Simulation summary

monoclinic HfO$_{2}$, Ni at an interstitial site (Ni$_\text{i}$), q = +2
functional: DFT-r2SCAN
remark: such values missed their lab check, which had only other elements; the frozen core may make Hf's shifts 10 to 20% too large
initial-state Hf 4f binding-energy shift from the perfect crystal (mean over 2 atoms 2.5 Å from the defect's centre): 0.47 eV
initial-state Hf 4f binding-energy shift from the perfect crystal (mean over 2 atoms 3.0 Å from the defect's centre): 0.63 eV
initial-state Hf 4f binding-energy shift from the perfect crystal (mean over 2 atoms 3.3 Å from the defect's centre): 0.46 eV